Calculated properties

trigonal Mn<sub>2</sub>CaAs<sub>2</sub> (P-3m1, no. 164), +2% biaxial strain in the (0001) plane by SevenNet-l3i5 (machine-learned potential) (remark: not the ground state) => average volume per atom 19.9 Å³/atom
rhombohedral InAuS<sub>2</sub> (R-3m, no. 166) by PBEsol on HSE06 bands+SOC => μ<sub>h</sub>,ab (300 K) 21.26 cm² V⁻¹ s⁻¹, hole mobility along the c axis at 300 K 47.70 cm² V⁻¹ s⁻¹, hole mobility parallel to the applied stress at 300 K 47.70 cm² V⁻¹ s⁻¹, 300 K mobility of holes averaged over directions perpendicular to the stress 21.26 cm² V⁻¹ s⁻¹